First-principles data

CaCrP₂O₇ in P1̄, No. 2, (100) surface plane, O termination above O, from the bulk band edges by HSE06 => ionization energy 6.66 eV
Ba4Ir3TaO12 in R-3m, (10-14) surface, ending in half a plane of Ba2O2 over Ir, from the bulk band edges by HSE06 => ionization energy 3.72 eV
VSbO₅ in C2/c, No. 15, (100) surface plane, O termination above O and VSbO, from the bulk band edges by HSE06 => ionization energy 9.51 eV
ZnO in P63mc, (10-10) surface, ending in Zn2O2 over Zn3O3, from the bulk band edges by r²SCAN => ionization energy 6.13 eV [measured: ZnO (zincite, P63mc): ionisation energy 7.8 eV (film, nanostructure, nanocrystalline coating, surface not cleaned in vacuum, XPS valence band edge)]
Ca₃Cu₂O₄Cl₂ in I4/mmm, No. 139, (001) surface plane, Cl termination above Ca, from the bulk band edges by HSE06 => ionization energy 6.82 eV
o-zirconium(IV) nitride, (101) surface plane, ZrN termination above N, from the bulk band edges by HSE06 => ionization energy 5.13 eV
BaNb8O14 in Pbam, (110) surface, ending in Nb over 2 O, from the bulk band edges by HSE06 => ionization energy 4.82 eV
Zr₃WN₆ in Cmc2₁, No. 36, (130) surface plane, N termination above Zr and N, from the bulk band edges by HSE06 => ionization energy 5.56 eV